When the etch step (*Si)3Si(OH) + HF(g) → (*Si)2SiF(OH) + *SiH (HF breaking the Si-Si back bond) on Si(111), with one OH on each top Si atom (1.15 nm² cell) is calculated with r2SCAN+rVV10, the μ_⊥(products adsorbed) − μ_⊥(initial surface) per cell, positive toward the vacuum is -0.20 e Å.

We ran r2SCAN+rVV10 on the reaction Ga(CH3)3(g) → Ga(CH3)2* + CH3* (dissociative adsorption; Ga(CH3)2 goes to the P atom and CH3 to the In atom) at two top atoms that face each other across a trough (bare In and bare P) on clean (110) surface of InP (1.47 nm² cell) and found that its outward dipole change Δμ per cell (TS − initial surface) is 0.18 e Å and its product-state change in the outward cell dipole, referenced to the surface before the step is 0.25 e Å.

We ran r2SCAN+rVV10 on the reaction Sn-O-H* + InMe3 → Sn-O-InMe2* + CH4 (next cycle's ligand exchange; following O-H* + SnCl4 → O-SnCl3* + HCl and then O-SnCl3* + H2O → O-SnCl2(OH)* + HCl and then O-SnCl2(OH)* + H2O → O-SnCl(OH)2* + HCl and then O-SnCl(OH)2* + H2O → O-Sn(OH)3* + HCl; the grafted Sn is bonded to one O and one OH of the surface) on α-cristobalite SiO2(101) with 4.9 single silanols per nm² (1.63 nm² cell) (remark: other bonds change too; the starting surface has a lower form) and found that its outward dipole change Δμ per cell (TS − initial surface) is 0.05 e Å, its top of the slab's occupied states referenced to vacuum after the step once any gaseous product has left is -6.70 eV, its vacuum-aligned lowest empty level of the slab after reaction and purge of any gaseous product is -3.00 eV and its Δμ_⊥ per cell after the step vs. the surface before it (positive outward, any gas product removed) is 0.13 e Å.

When the etch step (*Ge)(*GeH)GeF2 + H2O(g) → (*GeH)GeF2(OH) + *GeH (H2O breaking the Ge-Ge back bond; once the site has reacted with 1 HF) on H-Ge(110) surface with each top Ge atom singly terminated (1.36 nm² cell) is calculated with r2SCAN+rVV10, the μ_⊥(products adsorbed) − μ_⊥(initial surface) per cell, positive toward the vacuum is -0.22 e Å.

We ran r2SCAN+rVV10 on the reaction OH* + EtOH → OEt* + H2O (surface group's replacement) on hydroxylated m-HfO₂(-111) with 2.3 terminal and 2.3 bridging OH per nm² (1.31 nm² cell) and found that its Δμ_⊥ per cell after the step vs. the surface before it (positive outward, any gas product removed) is 0.22 e Å.